A surface Ta atom (bonded to 5 N, and to O of the adsorbate; 0.2 Å below the adsorbate-free surface's top heavy atom) beside intact adsorbed MoOCl4 on bare cubic TaN(100), distorted (coverage 0.65 per nm²) was studied in r2SCAN ΔSCF on r2SCAN+rVV10 geometries (remark: its lab check passed, but had no case like this; the thin slab distorts; the surface is metastable, as it has a lower form; partly dissociated, with a bond stretched by over 18%; the slab is probably too thin, so it may be 0.4 eV off; at best metastable, as a reacted form is lower), where its Ta 4f7/2 CLS relative to the substrate component equals 0.25 eV, its ΔBE_initial(Ta 4f7/2) vs. substrate peak equals -0.31 eV and its final-state component of the Ta 4f7/2 CLS (referenced to the substrate line) equals 0.56 eV.